Calculated properties

Crystal & Symmetry & Case & Theory & MLIP-BTE fraction of phonon thermal conductivity arising from intermode tunneling at 300 K [%] & Proportion of heat-carrying phonon scattering due to 4-phonon interactions at 300 K (Peierls-Boltzmann equation, machine-learning force field) [%] & Phonon mean free path at 50% cumulative lattice thermal conductivity at 300 K (BTE, machine-learning potential) [nm] & Lattice thermal conductivity along the a axis at 300 K from the Boltzmann transport equation with a machine learning interatomic potential [W/mK] & κph,b (300 K, MLIP + BTE) [W/mK] & κL along c at 300 K (MLIP-BTE) [W/mK] \\
\hline
CaPt3O6 & Cmmm & temperature: 300 & Boltzmann equation in PET-MAD, on a structure that the potential relaxed and DFT didn't & 0.49 & 3.9 & 168.0 & 45.62 & 34.22 & 53.83 \\
Y4Cu2O7 & C2/m & temperature: 300 & Boltzmann equation in PET-MAD, on a structure that the potential relaxed and DFT didn't & 6.76 & 8.5 & 77.1 & 6.66 & 6.48 & 6.82 \\
NaCuO2 (sodium cuprate(III)) & C2/m & temperature: 300 & Boltzmann equation in PET-MAD, on a structure that the potential relaxed and DFT didn't & 1.54 & 13.7 & 25.8 & 5.90 & 35.06 & 7.74 \\
HgAl2GeAs4 & I-42m & temperature: 300, grain: 50 & Boltzmann equation in PET-MAD, on a structure that the potential relaxed and DFT didn't & 1.05 & 13.5 & 137.8 & 8.66 & 8.66 & 7.10 \\
CdPbP8 & P4/nmm & temperature: 300 & Boltzmann equation in PET-MAD, on a structure that the potential relaxed and DFT didn't & 5.93 & 9.2 & 11.1 & 2.69 & 2.69 & 0.79 \\
BaFe2O4 (barium monoferrite) & P2_1 & temperature: 300 & Boltzmann equation in PET-OMat, on a structure that the potential relaxed and DFT didn't & 37.11 & 15.0 & 13.2 & 1.19 & 1.06 & 1.06 \\
YN (yttrium mononitride) & P6_3/mmc & temperature: 300 & Boltzmann equation in PET-MAD, on a structure that the potential relaxed and DFT didn't & 3.36 & 6.7 & 7.7 & 8.56 & 8.56 & 11.85 \\
Ca2HgAs2 & Cmc2_1 & temperature: 300 & Boltzmann equation in PET-MAD, on a structure that the potential relaxed and DFT didn't & 18.80 & 10.6 & 16.6 & 1.21 & 0.72 & 0.92 \\